Q: What does r²SCAN give for Cr on Zn's site in zinc-blende ZnS in F-43m?
A: The μ_Cr in the PAW sphere at defect charge state q = 0 is 3.30 μB and the μ_Cr in the PAW sphere at defect charge state q = -1 is 3.66 μB.